Relaxed structures from a DFT study of the reaction O-H* + AlMe3 → O-AlMe2* + CH4 (first ligand exchange) on hydroxylated rutile SnO2(110), with 4.7 terminal OH and 4.7 bridging OH per nm²

They can include metastable forms and reference structures, such as a clean host or a free molecule. Learned potentials proposed many of the starting structures, and made any amorphous part.

A slab (AlC2H29O108Sn48), relaxed in r2SCAN+rVV10 with the first 90 atoms held:
188
Lattice="11.7086 0 0 4.0184 10.9974 0 0 0 32.5" pbc="T T F"
H 0.828 0.143 6.004
H 3.453 1.976 6.006
H 6.062 3.806 6
H 8.692 5.643 6.003
H 11.317 7.475 6.007
H 13.927 9.304 6.001
O 2.922 1.295 6.444
O 5.537 3.125 6.444
O 8.164 4.962 6.444
O 10.786 6.794 6.445
O 13.402 8.622 6.445
O 4.319 10.459 6.444
H 6.565 1.755 6.693
H 9.187 3.588 6.692
H 11.807 5.422 6.694
H 2.718 7.256 6.695
H 5.341 9.089 6.694
H 7.963 10.921 6.693
O 7.095 1.01 7.107
O 9.716 2.843 7.107
O 12.337 4.676 7.109
O 3.249 6.51 7.108
O 5.871 8.343 7.108
O 8.492 10.176 7.108
O 9.669 0.12 8.24
O 12.29 1.953 8.241
O 3.202 3.786 8.242
O 5.824 5.619 8.24
O 8.445 7.452 8.241
O 11.066 9.284 8.242
Sn 2.659 1.777 8.392
Sn 5.279 3.61 8.392
Sn 7.901 5.443 8.391
Sn 10.522 7.275 8.392
Sn 13.143 9.109 8.392
Sn 4.056 10.942 8.392
Sn 8.5 1.793 8.464
Sn 11.122 3.626 8.466
Sn 2.034 5.459 8.466
Sn 4.655 7.292 8.465
Sn 7.277 9.125 8.466
Sn 9.898 10.958 8.466
O 4.719 1.633 8.638
O 7.339 3.466 8.635
O 9.961 5.299 8.638
O 12.582 7.132 8.639
O 3.494 8.965 8.635
O 6.116 10.798 8.637
O 7.262 0.776 9.745
O 9.883 2.609 9.745
O 12.504 4.442 9.746
O 3.417 6.274 9.745
O 6.038 8.107 9.745
O 8.659 9.94 9.746
O 11.658 0.071 10.449
O 2.571 1.904 10.45
O 5.192 3.738 10.449
O 7.813 5.571 10.449
O 10.434 7.403 10.45
O 13.055 9.236 10.45
Sn 1.314 0.911 11.747
O 5.114 1.058 11.712
Sn 3.936 2.744 11.747
O 7.735 2.891 11.712
Sn 6.556 4.577 11.747
O 10.356 4.724 11.713
Sn 9.178 6.41 11.747
O 12.977 6.557 11.713
Sn 11.799 8.243 11.747
O 3.89 8.39 11.713
Sn 14.42 10.076 11.748
O 6.511 10.223 11.714
Sn 7.173 0.905 11.802
Sn 9.794 2.737 11.802
Sn 12.415 4.57 11.802
Sn 3.328 6.403 11.802
Sn 5.949 8.236 11.802
Sn 8.57 10.069 11.803
O 9.226 0.759 11.857
O 11.847 2.592 11.857
O 2.76 4.425 11.858
O 5.381 6.258 11.858
O 8.002 8.091 11.858
O 10.623 9.924 11.857
O 2.657 1.782 13.054
O 5.278 3.615 13.054
O 7.899 5.448 13.054
O 10.52 7.281 13.055
O 13.141 9.114 13.055
O 4.054 10.947 13.054
O 7.124 0.975 13.848
O 12.359 4.64 13.847
O 3.279 6.478 13.843
O 5.903 8.309 13.85
O 8.519 10.137 13.85
O 9.746 2.808 13.85
O 9.642 0.164 15.049
O 12.264 2.002 15.046
O 3.173 3.829 15.039
O 5.797 5.664 15.045
O 8.418 7.496 15.05
O 11.04 9.327 15.047
Sn 11.695 0.021 15.098
Sn 2.608 1.851 15.102
Sn 5.228 3.685 15.099
Sn 7.85 5.518 15.101
Sn 13.706 5.508 15.135
Sn 10.47 7.35 15.1
Sn 13.092 9.184 15.101
Sn 5.844 0.012 15.153
O 4.666 1.698 15.19
Sn 8.466 1.847 15.156
O 7.287 3.531 15.189
Sn 11.087 3.68 15.163
O 9.91 5.365 15.188
O 12.531 7.197 15.195
Sn 4.626 7.349 15.152
O 3.441 9.03 15.188
Sn 7.24 9.177 15.166
O 6.064 10.864 15.187
O 3.362 6.338 16.427
O 7.21 0.849 16.451
O 9.831 2.688 16.456
O 12.453 4.536 16.46
O 5.979 8.186 16.466
O 8.612 10.011 16.454
O 11.613 0.148 17.15
O 2.516 1.983 17.159
O 5.138 3.807 17.153
O 7.771 5.638 17.156
O 10.393 7.463 17.161
O 12.999 9.308 17.162
O 3.803 8.433 18.24
O 5.065 1.116 18.263
O 7.686 2.95 18.26
O 10.315 4.79 18.279
O 12.957 6.633 18.341
O 6.465 10.286 18.255
Sn 1.283 0.955 18.446
Sn 3.906 2.786 18.436
Sn 6.527 4.619 18.431
Sn 9.142 6.458 18.444
Sn 11.76 8.295 18.436
Sn 14.393 10.132 18.425
Sn 7.125 0.973 18.509
Sn 9.746 2.811 18.516
Sn 12.371 4.64 18.521
Sn 3.297 6.46 18.461
Sn 5.887 8.314 18.542
Sn 8.516 10.138 18.512
O 9.203 0.804 18.648
O 5.353 6.287 18.628
O 11.825 2.633 18.666
O 2.742 4.472 18.665
O 7.974 8.131 18.676
O 10.592 9.963 18.657
O 2.69 1.747 19.797
O 5.309 3.572 19.789
O 7.929 5.404 19.79
O 10.556 7.243 19.799
O 13.123 9.148 19.8
O 4.096 10.877 19.781
H 3.219 1.002 20.215
H 5.839 2.831 20.212
H 8.457 4.661 20.214
H 11.086 6.501 20.216
H 4.622 10.093 20.179
H 13.602 8.5 20.351
O 5.46 8.705 20.433
O 6.872 1.46 20.454
O 9.482 3.293 20.46
O 12.141 5.127 20.472
O 3.184 6.865 20.508
O 8.258 10.629 20.459
H 6.356 0.778 20.908
H 8.957 2.613 20.907
H 11.631 4.445 20.932
H 7.742 9.948 20.913
H 2.636 6.2 20.953
Al 4.55 7.714 21.599
H 5.961 5.555 21.686
H 14.614 9.691 22.176
C 5.54 6.243 22.424
C 3.46 8.917 22.718
H 6.377 6.604 23.03
H 4.91 5.645 23.092
H 14.44 8.363 23.319
H 4.101 9.449 23.429

A slab (AlC2H29O108Sn48), relaxed in r2SCAN+rVV10 with the first 90 atoms held:
188
Lattice="11.7086 0 0 4.0184 10.9974 0 0 0 32.5" pbc="T T F"
H 0.828 0.143 6.003
H 3.453 1.976 6.006
H 6.062 3.806 6
H 8.692 5.643 6.003
H 11.317 7.475 6.007
H 13.927 9.304 6.001
O 2.922 1.295 6.444
O 5.537 3.125 6.444
O 8.164 4.962 6.444
O 10.786 6.794 6.445
O 13.402 8.622 6.445
O 4.319 10.459 6.444
H 6.565 1.755 6.693
H 9.187 3.588 6.692
H 11.807 5.422 6.694
H 2.718 7.256 6.695
H 5.341 9.089 6.694
H 7.963 10.921 6.693
O 7.095 1.01 7.107
O 9.716 2.843 7.107
O 12.337 4.676 7.109
O 3.249 6.51 7.108
O 5.871 8.343 7.108
O 8.492 10.176 7.108
O 9.669 0.12 8.24
O 12.29 1.953 8.241
O 3.202 3.786 8.242
O 5.824 5.618 8.24
O 8.445 7.452 8.241
O 11.066 9.284 8.242
Sn 2.659 1.777 8.392
Sn 5.279 3.61 8.392
Sn 7.901 5.443 8.391
Sn 10.522 7.275 8.392
Sn 13.143 9.109 8.392
Sn 4.056 10.942 8.392
Sn 8.5 1.793 8.464
Sn 11.122 3.626 8.466
Sn 2.034 5.459 8.466
Sn 4.655 7.292 8.465
Sn 7.277 9.125 8.466
Sn 9.898 10.958 8.466
O 4.719 1.633 8.638
O 7.339 3.466 8.635
O 9.961 5.299 8.638
O 12.582 7.132 8.638
O 3.494 8.965 8.635
O 6.116 10.798 8.637
O 7.262 0.776 9.745
O 9.883 2.609 9.745
O 12.504 4.442 9.746
O 3.417 6.274 9.746
O 6.038 8.107 9.745
O 8.659 9.94 9.746
O 11.658 0.071 10.449
O 5.192 3.738 10.449
O 7.813 5.57 10.449
O 2.571 1.904 10.45
O 10.434 7.403 10.45
O 13.056 9.236 10.45
Sn 1.314 0.911 11.747
O 5.114 1.058 11.712
Sn 3.936 2.744 11.747
O 7.735 2.891 11.712
Sn 6.556 4.577 11.747
O 10.356 4.724 11.713
Sn 9.178 6.41 11.747
O 12.977 6.557 11.713
Sn 11.799 8.243 11.747
O 3.89 8.39 11.713
Sn 14.42 10.076 11.748
O 6.511 10.223 11.714
Sn 7.173 0.904 11.802
Sn 9.794 2.737 11.802
Sn 12.415 4.57 11.802
Sn 3.328 6.403 11.802
Sn 5.949 8.236 11.802
Sn 8.57 10.069 11.802
O 9.226 0.759 11.857
O 11.847 2.592 11.857
O 2.76 4.425 11.858
O 5.381 6.258 11.858
O 8.002 8.091 11.858
O 10.623 9.924 11.857
O 2.657 1.782 13.054
O 5.278 3.615 13.054
O 7.899 5.448 13.054
O 10.52 7.28 13.054
O 13.141 9.114 13.054
O 4.054 10.947 13.054
O 7.121 0.974 13.847
O 9.744 2.81 13.846
O 12.365 4.642 13.846
O 3.28 6.471 13.847
O 5.902 8.304 13.847
O 8.525 10.138 13.85
O 9.644 0.165 15.043
O 12.263 1.997 15.042
O 5.798 5.667 15.046
O 8.417 7.496 15.043
Sn 11.697 0.018 15.102
Sn 2.605 1.848 15.105
Sn 5.229 3.686 15.098
O 3.174 3.827 15.054
Sn 7.851 5.517 15.101
Sn 10.471 7.35 15.099
Sn 7.243 9.175 15.148
Sn 13.095 9.186 15.103
O 11.039 9.329 15.056
Sn 5.843 0.013 15.161
O 4.665 1.698 15.192
Sn 8.467 1.846 15.152
O 7.287 3.532 15.186
Sn 11.087 3.677 15.154
O 9.909 5.364 15.186
Sn 13.707 5.511 15.151
O 12.53 7.198 15.193
Sn 4.623 7.347 15.153
O 3.446 9.028 15.18
O 6.066 10.859 15.185
O 7.209 0.856 16.446
O 9.832 2.684 16.45
O 12.45 4.521 16.449
O 3.368 6.352 16.445
O 5.983 8.201 16.458
O 8.591 10.014 16.459
O 11.63 0.126 17.153
O 2.514 1.939 17.165
O 5.144 3.817 17.15
O 7.764 5.65 17.157
O 10.374 7.474 17.156
O 13.036 9.303 17.158
O 5.061 1.113 18.248
O 7.687 2.955 18.258
O 10.304 4.786 18.267
O 12.934 6.616 18.268
O 3.846 8.444 18.287
Sn 3.906 2.785 18.416
Sn 6.529 4.623 18.436
Sn 9.144 6.455 18.445
Sn 11.775 8.287 18.416
O 6.466 10.268 18.398
Sn 1.261 0.954 18.471
Sn 7.124 0.977 18.504
Sn 9.745 2.807 18.509
Sn 12.365 4.641 18.508
Sn 3.283 6.458 18.494
Sn 5.89 8.308 18.517
Sn 8.541 10.13 18.515
Sn 14.403 10.138 18.457
O 9.193 0.804 18.646
O 2.734 4.455 18.629
O 10.617 9.96 18.608
O 11.819 2.643 18.651
O 5.37 6.305 18.656
O 7.958 8.124 18.705
O 2.681 1.784 19.793
O 5.308 3.57 19.782
O 7.932 5.401 19.8
O 10.556 7.248 19.788
O 13.153 9.082 19.785
O 4.075 10.915 19.785
H 5.84 2.823 20.195
H 8.463 4.652 20.211
H 11.086 6.506 20.207
H 3.175 1.083 20.281
H 13.664 8.38 20.26
O 6.847 1.449 20.448
O 9.483 3.287 20.458
O 12.115 5.125 20.456
O 3.097 6.868 20.455
O 8.461 10.616 20.465
O 5.482 8.573 20.577
H 6.271 0.778 20.849
H 4.931 7.805 20.823
H 8.959 2.605 20.903
H 11.589 4.445 20.901
H 2.584 6.179 20.9
H 8.115 9.902 21.013
Al 4.637 10.093 21.327
H 2.89 0.322 22.126
H 13.911 10.101 22.194
H 14.521 8.459 22.321
C 1.83 0.24 22.362
H 1.435 1.261 22.387
C 14.808 9.509 22.402
H 5.797 10.87 23.394
H 15.055 9.682 23.455

A slab (AlC2H29O108Sn48), relaxed in r2SCAN+rVV10 with the first 90 atoms held:
188
Lattice="11.7086 0 0 4.0184 10.9974 0 0 0 32.5" pbc="T T F"
H 0.828 0.143 6.003
H 3.453 1.976 6.006
H 6.062 3.806 6
H 8.692 5.643 6.003
H 11.317 7.475 6.007
H 13.927 9.304 6.001
O 2.922 1.295 6.444
O 5.537 3.125 6.444
O 8.164 4.962 6.444
O 10.786 6.794 6.445
O 13.402 8.622 6.445
O 4.319 10.459 6.444
H 6.565 1.755 6.693
H 9.187 3.588 6.692
H 11.807 5.422 6.694
H 2.718 7.256 6.695
H 5.341 9.089 6.694
H 7.963 10.921 6.693
O 7.095 1.01 7.107
O 9.716 2.843 7.107
O 12.337 4.676 7.109
O 3.249 6.51 7.108
O 5.871 8.343 7.108
O 8.492 10.176 7.108
O 9.669 0.12 8.24
O 12.29 1.953 8.241
O 3.202 3.786 8.242
O 5.824 5.618 8.24
O 8.445 7.452 8.241
O 11.066 9.284 8.242
Sn 2.659 1.777 8.392
Sn 5.279 3.61 8.392
Sn 7.901 5.443 8.391
Sn 10.522 7.275 8.392
Sn 13.143 9.109 8.392
Sn 4.056 10.942 8.392
Sn 8.5 1.793 8.464
Sn 11.122 3.626 8.466
Sn 2.034 5.459 8.466
Sn 4.655 7.292 8.465
Sn 7.277 9.125 8.466
Sn 9.898 10.958 8.466
O 4.719 1.633 8.638
O 7.339 3.466 8.635
O 9.961 5.299 8.638
O 12.582 7.132 8.638
O 3.494 8.965 8.635
O 6.116 10.798 8.637
O 7.262 0.776 9.745
O 9.883 2.609 9.745
O 12.504 4.442 9.746
O 3.417 6.274 9.746
O 6.038 8.107 9.745
O 8.659 9.94 9.746
O 11.658 0.071 10.449
O 5.192 3.738 10.449
O 7.813 5.57 10.449
O 2.571 1.904 10.45
O 10.434 7.403 10.45
O 13.056 9.236 10.45
Sn 1.314 0.911 11.747
O 5.114 1.058 11.712
Sn 3.936 2.744 11.747
O 7.735 2.891 11.712
Sn 6.556 4.577 11.747
O 10.356 4.724 11.713
Sn 9.178 6.41 11.747
O 12.977 6.557 11.713
Sn 11.799 8.243 11.747
O 3.89 8.39 11.713
Sn 14.42 10.076 11.748
O 6.511 10.223 11.714
Sn 7.173 0.904 11.802
Sn 9.794 2.737 11.802
Sn 12.415 4.57 11.802
Sn 3.328 6.403 11.802
Sn 5.949 8.236 11.802
Sn 8.57 10.069 11.802
O 9.226 0.759 11.857
O 11.847 2.592 11.857
O 2.76 4.425 11.858
O 5.381 6.258 11.858
O 8.002 8.091 11.858
O 10.623 9.924 11.857
O 2.657 1.782 13.054
O 5.278 3.615 13.054
O 7.899 5.448 13.054
O 10.52 7.28 13.054
O 13.141 9.114 13.054
O 4.054 10.947 13.054
O 7.123 0.976 13.846
O 9.744 2.809 13.846
O 12.368 4.642 13.847
O 3.278 6.47 13.849
O 5.902 8.304 13.847
O 8.523 10.137 13.847
O 9.642 0.164 15.041
O 12.262 1.996 15.044
O 5.798 5.664 15.043
O 8.414 7.496 15.047
Sn 11.695 0.017 15.101
Sn 2.605 1.85 15.103
Sn 5.23 3.685 15.1
O 3.176 3.83 15.057
Sn 7.85 5.516 15.101
Sn 4.623 7.343 15.148
Sn 10.47 7.351 15.097
Sn 13.097 9.184 15.105
O 11.043 9.33 15.054
Sn 5.847 0.014 15.151
O 4.666 1.699 15.193
Sn 8.468 1.845 15.154
O 7.288 3.53 15.186
Sn 11.088 3.678 15.151
O 9.908 5.364 15.186
Sn 13.709 5.513 15.16
O 12.531 7.198 15.191
O 3.446 9.027 15.184
Sn 7.239 9.176 15.152
O 6.065 10.859 15.179
O 7.207 0.855 16.449
O 9.832 2.683 16.449
O 12.448 4.52 16.446
O 8.605 10.014 16.445
O 3.372 6.365 16.459
O 5.971 8.193 16.458
O 11.617 0.117 17.153
O 2.515 1.946 17.158
O 5.147 3.818 17.156
O 7.756 5.643 17.157
O 10.377 7.475 17.15
O 13.042 9.3 17.165
O 12.944 6.625 18.249
O 5.073 1.119 18.27
O 7.695 2.962 18.267
O 10.314 4.791 18.257
O 6.476 10.283 18.288
Sn 3.902 2.781 18.417
Sn 6.526 4.623 18.445
Sn 9.144 6.451 18.435
Sn 11.77 8.284 18.417
O 3.863 8.448 18.397
Sn 1.261 0.948 18.456
Sn 7.124 0.976 18.508
Sn 9.746 2.807 18.509
Sn 12.365 4.641 18.504
Sn 3.282 6.452 18.515
Sn 5.902 8.316 18.517
Sn 8.534 10.129 18.494
Sn 14.398 10.14 18.471
O 11.817 2.638 18.646
O 2.728 4.443 18.61
O 10.605 9.958 18.63
O 9.188 0.803 18.651
O 5.365 6.31 18.705
O 7.962 8.116 18.656
O 2.681 1.76 19.785
O 5.297 3.569 19.789
O 7.932 5.401 19.8
O 10.552 7.237 19.782
O 13.132 9.09 19.793
O 4.075 10.915 19.785
H 5.813 2.817 20.208
H 8.453 4.646 20.211
H 11.071 6.481 20.195
H 3.165 1.042 20.262
H 13.622 8.383 20.275
O 12.015 5.063 20.448
O 6.758 1.376 20.456
O 9.386 3.217 20.458
O 2.851 6.696 20.464
O 8.214 10.44 20.456
O 5.795 8.791 20.576
H 6.706 9.046 20.821
H 7.578 1.634 20.901
H 10.206 3.472 20.904
H 12.843 5.371 20.85
H 9.04 10.676 20.901
H 3.639 6.779 21.014
Al 4.656 10.106 21.326
H 14.41 8.407 22.115
H 1.448 1.4 22.196
H 2.795 0.278 22.314
C 1.71 0.357 22.4
C 14.884 9.354 22.37
H 14.081 10.096 22.44
H 3.562 9.234 23.389
H 1.468 0.178 23.453
